reaction SiCH3* + H* → CH4* + Si* on Co/Si-terminated CoSi2(110)
functional: r2SCAN+rVV10//rev-vdW-DF2
remark: not checked against measurements
surface reaction energy ΔE, each adsorbate in its own cell: 0.87 eV

SiH2Cl2* → SiHCl2* + H* on Co/Si-terminated CoSi(100) with 1.3 iPr-amd per nm², 1.56 nm² cell, iPr-amd: N,N'-diisopropylacetamidinate
functional: r2SCAN+rVV10//rev-vdW-DF2
remark: not checked against measurements; it may split as it lands; the slab's lower magnetic state isn't used
surface reaction energy ΔE, each adsorbate in its own cell: -0.30 eV

dissociation of adsorbed CuI into Cu and I on the Al-terminated (001) surface of θ-CuAl2 at a CH3 precoverage of 6.8 nm⁻², 1.46 nm² surface supercell
functional: r2SCAN+rVV10//rev-vdW-DF2
remark: this method puts whole depositions too far uphill; the surface itself rearranges; the layer rearranges into a higher form than its reference, and a lower one may exist; an adsorbed atom has sunk below the surface
surface reaction energy ΔE, each adsorbate in its own cell: -0.54 eV

the reaction CH3CH* → CH3* + CH* on Al/Ru-terminated RuAl(110)
functional: rev-vdW-DF2
remark: not checked against measurements
surface reaction energy ΔE, each adsorbate in its own cell: -0.26 eV